Computed values

Os3PaRb2O12 [C2], Os-189 Moessbauer spectrometry by DFT-r2SCAN -> mean IS (rel. to Ir-189 source) -0.61 mm/s
ZnLa10Si5 [Fmm2] by DFT-r2SCAN -> plasma energy ħω_p 1.64 eV, Fermi velocity vF (rms) 1.92 ×10⁵ m/s, ρ·λ 38.5 ×10⁻¹⁶ Ω m², lowest plasma frequency ωp 1.47 eV, maximum Drude plasma frequency 1.77 eV, ρ0λ along the best axis 32.8 ×10⁻¹⁶ Ω m²